rev-vdW-DF2 predicts that InScAsCl (space group R3m) (at 8 GPa) has a lowest optical phonon at the zone centre (negative if imaginary) of 35.87 cm⁻¹.